Computed values

PBEsol gives Na3BrI2 (Imm2) a heat of formation of -1.41 eV/atom.